Crystal, Case, Functional, Exfoliation energy per unit area from dispersion-uncorrected HSE06 [meV Å⁻²]
t-barium tin tetrafluoride, "scheme: MBD-FI, parts: layers", HSE06 without dispersion (on r2SCAN+rVV10's structures), -1.0